DFT results

At the DFT-LDA level, tetragonal Tl2MnBrCl5 (I4mm, #107) shows a volume of 23 Å³/atom.

At the TASK level, a (010)-oriented monoclinic Mg2BN2Br surface (C2/c, #15) (9.9 Å film) shows an electron affinity of 0.8 eV.

At the HISS level, a (110)-oriented orthorhombic Ag2GeSbS4 surface (Pmn2_1, #31) (10.3 Å film) shows an electron affinity of 3.3 eV.

According to mBEEF, rhombohedral MgVN2 (R-3m, #166) has a net magnetic moment of 0.2 μB/atom.

At the r2SCAN+D3(BJ) level, the point defect Sn_As (site 2 of 2) in monoclinic Ga6P3As2Sb (Cm, #8) (1 in 6) (remark: doubtful) shows a substitution energy of 1.8 eV.

According to DFT (PBEsol), trigonal Ga2AlBP4 (P3m1, #156) has a calculated widest gap near the Fermi level of 0.625 eV and a calculated gap between filled and empty levels of 0.625 eV.

According to r2SCAN+rVV10, the point defect Rh_Nb in trigonal lithium metaniobate (1 in 8) (remark: doubtful: it includes the strain energy of another functional's geometry) has a substitution energy of 9.0 eV.

According to MS1, Cd substituting for Hg (site 2 of 2) in Hg3Zn2Te5 (C2) (1 in 9) has a calculated gap between filled and empty levels of 0.101 eV.

At the AM05 level, the point defect Tl_Cd in tetragonal MgCdHg2S4 (I-42m, #121) (1 in 8) (remark: doubtful: the moment doesn't fit the electron count, so bands are partly filled on this k-mesh) shows a net spin moment of the cell of 0.750 μB and a largest spin moment on one atom of 0.145 μB.

According to r2SCAN meta-GGA, a neutral As-on-Ga antisite (next to 2 As and 2 Sb) in Ga2Al6As5Sb3 (Cm) (32-atom cell) has a mean outward shift of the defect site's first shell of neighbours of 0.131 Å and a largest shift of a host atom of 0.404 Å.

At the HSE06 hybrid DFT level, the neutral point defect V_Pd (next to 8 Pd and 6 Sn) in tetragonal Mn2Pd7Sn3 (I4/mmm, #139) (24-atom cell, from the pure elements) (remark: doubtful: it includes the strain energy of another functional's geometry) shows a formation energy of 1.3 eV.

At the HSE06 hybrid DFT level, the point defect As_S (site 2 of 3) in a sheet of WMoS3Se (5.56% As) (remark: doubtful) shows a work function of 5.9 eV.

According to HISS, a (101)-oriented tetragonal Zr3PdZn2 surface (P4/mmm, #123) (12.5 Å film) has a density of states within about 0.2 eV of the Fermi level of 0.487 states/eV per atom.

According to r2SCAN meta-GGA, monoclinic ordered In2Te0.5S0.5 (C2/m, #12) has a mean distance from Te to its 6 nearest neighbours of 3.108 Å.

At the HSE06 hybrid DFT level, the point defect Ni_Co in cubic ScHfRuCo (F-43m, #216) (1 in 8) (remark: doubtful: the cells may be in different spin or electronic states, so their differences needn't come from the stated change) shows a substitution energy of -4.4 eV.

According to MS-B86bl, orthorhombic Mg14ZrAl (Amm2, #38) has a density of states within about 0.4 eV of the Fermi level of 0.472 states/eV per atom.

According to r2SCAN meta-GGA, ZnMoO4 (C2/c) has an onset of strong absorption (10 per μm) of 3.381 eV, a reflectance at 589 nm of 19.76 %, a refractive index at 589 nm of 2.601, an extinction coefficient at 589 nm of 0.000, a refractive index at 193 nm of 1.958 and an extinction coefficient at 193 nm of 0.972.

According to DFT (PBEsol), the neutral point defect Ir_Si in tetragonal BaIrRhSi2 (I-4m2, #119) (25-atom cell, from the pure elements) has a formation energy of 2.5 eV.

According to HSE06 hybrid DFT, a (100)-oriented monoclinic V6Mo surface (C2/m, #12) (4.4 Å film) has a density of states within about 0.2 eV of the Fermi level of 0.821 states/eV per atom.

At the r2SCAN meta-GGA level, a (100)-oriented monoclinic Nb2Ti3C5 surface (C2/m, #12) (17.8 Å film) shows a surface energy of 3.8 J/m2.

According to r2SCAN meta-GGA, a (010)-oriented orthorhombic Sc6Au5Ag surface (Cmmm, #65) (21.5 Å film) has a density of states within about 0.2 eV of the Fermi level of 0.730 states/eV per atom.

According to HSE06 hybrid DFT, a (100) film of TiPd (about 11 Å thick, with Ni for the outermost Pd) has a density of states within about 0.2 eV of the Fermi level of 0.757 states/eV per atom.

At the DFT (PBEsol) level, YScSi (I4/mmm) (remark: without LO-TO splitting) shows a highest zone-center phonon frequency of 279 cm-1.

According to PET-MAD-S 1.6 (machine-learned potential), the neutral point defect Pt_Cu (next to 3 Cu and 9 Pt) in trigonal Pt2Cu (P3m1, #156) (36-atom cell, Pt-rich) has a formation energy of -0.2 eV.

According to DFT (PBEsol), a (100)-oriented monoclinic PdAuSn6Sb2 surface (C2, #5) (17.4 Å film) has a density of states within about 0.2 eV of the Fermi level of 0.421 states/eV per atom.

According to SOGGA, the neutral point defect V_O (site 4 of 4) in triclinic Mg2CuAs2O8 (P-1, #2) (26-atom cell, from the pure elements) (remark: doubtful: it includes the strain energy of another functional's geometry) has a formation energy of 2.8 eV.

According to BEEF-vdW, the point defect Au_Rh (next to 8 Mg and 4 Rh) in tetragonal Mg2WRh3 (P4/mmm, #123) (1 in 12) has a density of states within about 0.4 eV of the Fermi level of 0.626 states/eV per atom.

At the BEEF-vdW level, hexagonal FeNi2 (P-62m, #189) shows a density of states within about 0.4 eV of the Fermi level of 0.948 states/eV per atom, a spin polarisation near the Fermi level of -52.67 % and a largest spin moment on one atom of 2.714 μB.

According to HSE06 hybrid DFT, a (111)-oriented cubic Ti3Ga surface (Pm-3m, #221) (6.9 Å film) (remark: doubtful: it includes the strain energy of another functional's geometry) has a surface energy of 2.1 J/m2.

As measured, WN (phase not stated) has a work function of 5 eV (capacitor top electrode material). According to rMS-RPBEl, a (110)-oriented NbO-type tungsten mononitride surface (6.7 Å film) has a work function of 3.4 eV.

At the r2SCAN meta-GGA level, a (100)-oriented tetragonal Y2Zn2Al surface (P4/mbm, #127) (13.8 Å film) shows a density of states within about 0.2 eV of the Fermi level of 0.848 states/eV per atom.

At the r2SCAN meta-GGA level, the point defect In_Ir (site 3 of 3) in monoclinic RuIr3 (C2/m, #12) (1 in 24) shows a density of states within about 0.4 eV of the Fermi level of 0.863 states/eV per atom.